DFT results

With r2SCAN-D4//PBE0-D3(BJ), we obtain for the gas-phase reaction Ti(vinyl)Cl3 → TiHCl3 + C2H2 (remark: not checked against measurements) a ΔrH(298 K) of 210.8 kJ mol⁻¹.
Calculations on the gas-phase reaction cyclo[C(C(CH3)2)CHCHC(CH2)CHCH] → cyclo[C(C(CH2)(CH3))CHCHC(CH2)CHCH] + H with optB88-vdW//PBE0-D3(BJ) yield a heat of reaction, ΔH, at 298 K of 281.2 kJ mol⁻¹.
Calculations on the gas-phase reaction RhBr3 + NH3 → RhBr2(NH2) + HBr with ωB97M(2)//PBE0-D3(BJ) (remark: not checked against measurements; a ground state's spin is unsure) yield a ΔrH(298 K) of 38.3 kJ mol⁻¹.
With ωB97M-V//ωB97X-D3(BJ), we obtain for the gas-phase ligand exchange WCl5 + Zn(C2H5)2 → W(C2H5)Cl4 + Zn(C2H5)Cl (remark: not checked against measurements; strong spin-orbit coupling is left out) a reaction enthalpy ΔH$_r$ (298 K) of -89.1 kJ mol⁻¹, a ΔG$_r$ at 1 bar and 100 °C of -89.7 kJ mol⁻¹, a ΔG$_r$ at 1 bar and 200 °C of -90.3 kJ mol⁻¹, a ΔG$_r$ at 1 bar and 300 °C of -91.0 kJ mol⁻¹ and a ΔG$_r$ at 1 bar and 400 °C of -91.8 kJ mol⁻¹.
With ωB97M-V//ωB97X-D3(BJ), we obtain for the gas-phase abstraction Ti(N(CH3)2)4 + H → Ti(CH3NCH2)(N(CH3)2)3 + H2 (remark: this method missed its lab check on transition metals' reaction enthalpies) a reaction enthalpy ΔH$_r$ (298 K) of -68.9 kJ mol⁻¹, a ΔG$_r$ at 1 bar and 100 °C of -81.1 kJ mol⁻¹, a ΔG$_r$ at 1 bar and 200 °C of -84.2 kJ mol⁻¹, a ΔG$_r$ at 1 bar and 300 °C of -87.4 kJ mol⁻¹ and a ΔG$_r$ at 1 bar and 400 °C of -90.6 kJ mol⁻¹.
With PBE0-D3(BJ), we obtain for the gas-phase reaction ZrCp2Me2 + H2O → ZrCp2Me(OH) + CH4 (remark: not checked against measurements) a ΔrH(298 K) of -150.6 kJ mol⁻¹ and a ΔrS(298 K, 1 bar) of -8 J/(mol K).
With PW6B95-D3(BJ)//ωB97X-D3(BJ), we obtain for the gas-phase reaction CoCp2 + Si(NH2)4 → Co(NHSi(NH2)3)Cp + CpH (second reactant: a molecular model of an amino group; surface modeled: silicon nitride) (remark: not checked against measurements; the new group bends back onto the metal, which a surface may not allow; a ground state's spin is unsure) a reaction enthalpy ΔH$_r$ (298 K) of 83.8 kJ mol⁻¹.
With CCSD(T)//ωB97X-D3(BJ), we obtain for the gas-phase reaction SiCl3(CH2CH2CH3) + SiH(OSiH3)3 → SiHCl2(CH2CH2CH3) + SiCl(OSiH3)3 (second reactant: a molecular model of a hydride; surface modeled: silica) (remark: not checked against measurements) a reaction enthalpy ΔH$_r$ (298 K) of -7.6 kJ mol⁻¹.
Calculations on the gas-phase reaction Ga(NEt2)3 + NH3 → Ga(NH2)(NEt2)2 + HNEt2 with r2SCAN-D4//PBE0-D3(BJ) (remark: not checked against measurements) yield a ΔrH(298 K) of -4.0 kJ mol⁻¹.
With ωB97M(2)//PBE0-D3(BJ), we obtain for the gas-phase reaction AsH2(OSiMe3) → AsH + SiMe3(OH) (remark: not checked against measurements) a ΔrH(298 K) of 139.2 kJ mol⁻¹.
Calculations on the gas-phase oxidative addition W(CO)5 + CH3CH2I → W(C2H5)I(CO)5 with r2SCAN-D4//ωB97X-D3(BJ) (remark: the same calculation in ωB97M-V missed its lab check on transition metals' reaction enthalpies) yield a reaction enthalpy ΔH$_r$ (298 K) of -59.1 kJ mol⁻¹.
With PBE0-D3(BJ)//ωB97X-D3(BJ), we obtain for the gas-phase addition MoOCl3 + CH3OH → Mo(CH3O)(OH)Cl3 (remark: not checked against measurements) a reaction enthalpy ΔH$_r$ (298 K) of -34.9 kJ mol⁻¹.